{"compound": "Mg2BeHgTe4", "space_group": "P-42m", "method": "MACE-MPA-0 (machine-learned potential)", "shear modulus (Hill average) [GPa]": 14.65, "Young's modulus (Hill average) [GPa]": 39.09, "highest zone-centre vibration of the computed cell [cm⁻¹]": 403.4, "energy of mixing from Be3HgTe4 and Mg3HgTe4 in the P-43m structure [meV/atom]": 21.64, "Poisson's ratio (Hill average)": 0.334, "longitudinal speed of sound in a polycrystal [km/s]": 3.428}
{"compound": "Cu3 Mo4 Pt1", "space_group": "Fmm2", "method": "r²SCAN", "volume [Å³ per atom]": 14}
{"compound": "Ga3 Si1 Sr1", "space_group": "I4mm", "system": "on the lattice of SrAl3Si", "method": "BLYP", "computed band gap [eV]": 0.0}
{"compound": "Al1 As1", "system": "at 6 GPa", "expt.": "Al1 As1 (F-43m) at ambient pressure: longitudinal speed of sound = 5.7 km/s (approximate, derived from GaAs/Al1 As1 superlattice line frequencies with elastic model, along growth axis, Raman folded acoustic phonons); Al1 As1 (cubic, F-43m) at ambient pressure: Debye temperature = 417 K (300 K)", "method": "PET-OMAD-S (machine-learned potential)", "longitudinal speed of sound in a polycrystal [km/s]": 5.972, "transverse speed of sound in a polycrystal [km/s]": 2.992, "elastic Debye temperature [K]": 360.8}